Calculations on PdPtNi2 [P4/mmm] (constrained to the FePtNi2 lattice) with PBEsol yield a lowest zone-center optical phonon frequency (negative if imaginary) of 136.7 cm-1.

With r2SCAN, we obtain for wurtz-kesterite Cu2ZnSiS4 (biaxially strained by +2.4% in the (100) plane, cell otherwise fixed) a lowest zone-center optical phonon frequency (negative if imaginary) of 69.41 cm-1, a one-third of the trace of the high-frequency dielectric tensor of 6.682 and a mean long-wavelength refractive index of 2.585.

With PET-OMAD-S (machine-learned potential), we obtain for Ag2GeS3 [Cc] (+0.5% biaxial strain in the (010) plane) a lowest zone-center optical phonon frequency (negative if imaginary) of 29.49 cm-1.

Calculations on Sc2Ru2Al [Immm] (biaxially strained by +1.6% in the (001) plane, cell otherwise fixed) with PBEsol yield a lowest zone-center optical phonon frequency (negative if imaginary) of 108.6 cm-1.

With r2SCAN, we obtain for ordered Cs1.5Rb0.5CuP [Pm] a lowest zone-center optical phonon frequency (negative if imaginary) of 35.58 cm-1.

Calculations on Ge3Si2C [P3m1] (-0.5% (10-10) biaxial strain) with SevenNet-0 (machine-learned potential) yield a lowest zone-center optical phonon frequency (negative if imaginary) of 71.33 cm-1.

Calculations on Ba2CN2Cl2 [C2/m] with N12 yield a lowest zone-center optical phonon frequency (negative if imaginary) of 66.37 cm-1, a one-third of the trace of the high-frequency dielectric tensor of 3.043 and a mean long-wavelength refractive index of 1.744.

Calculations on MoPd4 [I4/m] with SevenNet-l3i5 (machine-learned potential) yield a lowest zone-center optical phonon frequency (negative if imaginary) of 109.3 cm-1.